{"compound": "β-Si3N4(0001) with 6.0 Cl and 6.0 NH per nm²", "system": "reaction Ru(tmm)(CO)3 → Ru(tmm)(CO)2* + CO (Ru(tmm)(CO)3 = tricarbonyl(trimethylenemethane)ruthenium), 1.50 nm² cell", "method": "r²SCAN+rVV10", "length of the new Ru-Cl bond in the product [Å]": 2.61}